Compound  Space group  Method  Formation energy referenced to the P-4 phases of SnGe2SiTe8 and SnGe2SiS8 [meV atom⁻¹]
ordered Sn0.25Ge0.5Si0.25Te1.25S0.75  #1  DFT (PBEsol)  4.300